With rev-vdW-DF2, we obtain for CH3C(O)2CHC(CH3)O_ads on iridium (211) a nearest-neighbour C_ads–Ir_surf distance of 2.12 Å, a nearest-neighbour O_ads–Ir_surf distance of 1.95 Å, a longest C-C bond length in the adsorbate of 1.54 Å and a longest C–O bond in the adsorbed species of 1.43 Å.